crystal; symmetry; case; method; remark; result
NbK2SbO6; Fm-3m, No. 225; hafnium atom occupying a niobium lattice site, sublattice concentration 1/4; PBEsol; doubtful: it includes the strain energy of another functional's geometry; ΔE_sub 0.02 eV
Al5P4As; R3m; -; HSE06; -; "computed largest eigenvalue gap in the neighborhood of the Fermi level 1.989 eV; computed HOMO-LUMO gap 1.989 eV"